Computed values

Compound	Space group	Case	Functional	Remark	Net spin on the atom (in its Voronoi cell) [electrons]
4H-SiC	P63mc	P on Si's site next to interstitial H, 4H polytype, charge +1, spin 1/2, on the hexagonal site of Si, about C3v symmetry, nucleus: Si with 4 C at 1.87 to 1.92 Å, 3.15 Å from the atom with the most spin, mean of 6 alike	DD-PBE0 on HSE06 geometries	this charge is never the stable one	0.011
α-quartz SiO2	P3221	F on O's site next to a vacancy of O, charge 0, spin 1/2, about C1 symmetry, nucleus: Si with 2 O at 1.65 Å and 1 Si at 2.40 Å, part of the defect and with the most spin	DD-PBE0 on HSE06 geometries	-	0.608